methylated amorphous SiO2 (a model of SiOCH), with 2.8 Si-CH3 and 1.4 OH per nm², reaction O-H* + Hf(MeCp)2Me2 → O-Hf(MeCp)2Me* + CH4 (Hf(MeCp)2Me2 = dimethylbis(methylcyclopentadienyl)hafnium), 1.45 nm² cell, gas at 10 Pa by transition-state theory on optB88-vdW//r2SCAN+rVV10 (remark: r2SCAN+rVV10 missed its lab check on sticking probabilities; one patch of a glass that a learned potential made; the slab may have a lower form) → lg(r_net / s⁻¹) per site, competing pathways excluded, T = 150 °C 3.9, lg(r_net / s⁻¹) per site, competing pathways excluded, T = 250 °C 2.9, lg(r_net / s⁻¹) per site, competing pathways excluded, T = 350 °C 2.0, lg(r_net / s⁻¹) per site, competing pathways excluded, T = 450 °C 1.4